amorphous SiO2 surface with a Si-CH3 density of 4.1 nm⁻², inhibitor layer of aniline (bound by aniline → C6H6N* + H*, opening a bond of the surface), 1.45 nm² cell by ωB97M-V//r2SCAN+rVV10 (remark: r2SCAN+rVV10 missed its lab check on layers' densities and losses; one patch of a glass that a learned potential made; sensitive to the site; the slab may have a lower form; this layer may not form) => saturated surface coverage, with filling stopped when sites run out or the energy gain per further molecule is more than 1.2 eV below that of the first 2.8 molecules per nm²